{"formula": "Ga2Nb5N4", "sg": "P-6m2", "case": "(20-21) surface", "xc": "r²SCAN", "γ_surf [J/m²]": 2.02}
{"formula": "Li₈Cd₂As₂Se₃", "sg": "R3̄m, #166", "xc": "r2SCAN+rVV10", "mass density [g/cm3]": 3.89, "energy above the lowest-energy combination of other phases [meV/atom]": 23, "E_coh [eV atom⁻¹]": 3.05}
{"formula": "Co₈Al₇", "sg": "P4/m, #83", "xc": "r²SCAN", "incompressibility [GPa]": 183}
{"formula": "Y₁₂O₁₂(CN₂)₄TeSe", "sg": "P2/m, #10", "xc": "r2SCANh", "mass density [g/cm3]": 4.74, "energy above the lowest-energy combination of other phases [meV/atom]": 25}
{"formula": "Rb₄BaCaH₈", "sg": "Pmna, #53", "xc": "r²SCAN", "mean atomic volume [Å³/atom]": 24.1}
{"formula": "NaHf2RuO7", "sg": "Cmcm", "xc": "r²SCAN", "incompressibility [GPa]": 159}
{"formula": "LaGaTeO₆", "sg": "P3̄1c, #163", "xc": "r²SCAN", "net spin moment [μB/atom]": 0.00}
{"formula": "Sc₃Ni", "sg": "Pnma, #62", "xc": "r²SCAN", "net spin moment [μB/atom]": 0.00}
{"formula": "CsHg₂AuSi₂Te₆", "sg": "P1̄, #2", "xc": "r2SCAN+rVV10", "mean atomic volume [Å³/atom]": 35.4}
{"formula": "Ag₂ZnSiSe₄", "sg": "I4̄, #82", "case": "face: (0 0 1)", "xc": "r2SCAN+rVV10", "average surface energy of the equilibrium crystal shape [J/m²]": 0.49, "Wulff area ratio A_{hkl}/A_total for the dominant form [%]": 67, "particle flatness (Wulff model)": 1, "degree of elongation of the equilibrium particle shape": 1.14, "Wulff shape sphericity Ψ": 0.92, "formation energy E_f of 5 nm NPs [eV atom⁻¹]": -0.351}
{"formula": "Gd₁₆Si₈O₃₉", "sg": "P1, #1", "xc": "r²SCAN", "E_form [eV atom⁻¹]": -3.54}
{"formula": "Lu₄Te₅", "sg": "I4/m, #87", "xc": "r²SCAN", "E_form [eV atom⁻¹]": -1.45}
{"formula": "LaIrSi₃", "sg": "I4mm, #107", "case": "(112) surface", "xc": "r²SCAN", "γ_surf [J/m²]": 1.38}
{"formula": "Ba3Bi2O6", "sg": "I4/mmm", "xc": "HSE", "calculated E_gap [eV]": 1.09}
{"formula": "Ag₃F₄", "sg": "R3̄m, #166", "case": "(0001) surface", "xc": "r2SCAN+rVV10", "γ_surf [J/m²]": 0.36}
{"formula": "LaNb₃O₉", "sg": "Pna2₁, #33", "xc": "GGA-PBEsol", "mass density [g/cm3]": 5.16, "energy above the lowest-energy combination of other phases [meV/atom]": 24}
{"formula": "NaSr₂(SO₄)(SeO₄)(OH)", "sg": "P3₁21, #152", "xc": "r²SCAN", "mean atomic volume [Å³/atom]": 13.5}
{"formula": "NiBe3", "sg": "Pmma", "xc": "r²SCAN", "net spin moment [μB/atom]": 0.00}
{"formula": "Ni16CoSi7O32", "sg": "P-43m", "xc": "r2SCAN+U", "remark": "the magnetic order is undecided", "site magnetic moment (max.) [μ_B]": 2.89, "saturation magnetisation μ_0M_s [T]": 0.24, "energetic preference for ferromagnetism over the lowest-lying alternative ordering [meV per magnetic atom]": -67}
{"formula": "Mg₂Ni₃Pt", "sg": "R3̄m, #166", "case": "(101̄1) surface", "xc": "r²SCAN", "work function [eV]": 3.49}
{"formula": "Ni₄CoTe₈", "sg": "P3̄m1, #164", "xc": "r²SCAN", "mass density [g/cm3]": 7.65, "energy above the lowest-energy combination of other phases [meV/atom]": 14, "E_coh [eV atom⁻¹]": 3.39, "total density of states (TDOS) at E_F [per eV per atom]": 0.51}
{"formula": "Cs₉SbTe₃", "sg": "P4/mmm, #123", "xc": "r2SCAN+rVV10", "net spin moment [μB/atom]": 0.00}
{"formula": "Sm₃BiO₆", "sg": "Ia3̄, #206", "xc": "the study of doping limits (r2SCAN, against HSE06's band edges)", "E_pin(p-type) − E_VBM [eV]": 0.53, "n-type doping limit below the CBM [eV]": 1.80}
{"formula": "Ba4PoO6", "sg": "R-3c", "xc": "HSE", "calculated E_gap [eV]": 2.92}
{"formula": "LiCuAl2Ge4N8", "sg": "P1", "case": "(010) surface", "xc": "r²SCAN", "γ_surf [J/m²]": 1.81}
{"formula": "Na₂W₄O₁₃", "sg": "P1̄, #2", "xc": "r²SCAN", "mean atomic volume [Å³/atom]": 13.8}
{"formula": "YCuSeS", "sg": "Pnma, #62", "xc": "r²SCAN", "E_form [eV atom⁻¹]": -1.52}
{"formula": "RhCdIn", "sg": "Fddd, #70", "xc": "r²SCAN", "mass density [g/cm3]": 9.27, "energy above the lowest-energy combination of other phases [meV/atom]": 56, "E_coh [eV atom⁻¹]": 3.29, "total density of states (TDOS) at E_F [per eV per atom]": 0.44}
{"formula": "Ag3Al2V3O12", "sg": "Ia-3d", "xc": "HSE", "calculated lowest direct bandgap [eV]": 3.48, "calculated band gap including spin-orbit coupling [eV]": 3.41}
{"formula": "Cu2SiF6", "sg": "Pa-3", "xc": "r2SCAN+U", "E_form [eV atom⁻¹]": -2.41}
{"formula": "LaAcCoAlO₆", "sg": "R3, #146", "case": "without spin polarization", "xc": "r²SCAN", "mean atomic volume [Å³/atom]": 11.2}
{"formula": "monoclinic GaTe", "sg": "C2/m, #12", "case": "(201̄) surface", "xc": "r2SCAN+rVV10", "E_vac − E_VBM [eV]": 5.17, "measured": "GaTe (C2/m): ionisation energy = 4.95 eV"}